Within AM05, Ca4 Se1 Sr2 Te5 (space group C2/m, monoclinic) (remark: doubtful: it includes the strain energy of another functional's geometry) is found to have an alloy formation enthalpy from the Immm parent compounds SrCa2Te3 and SrCa2Se3 of 8.822 meV per atom.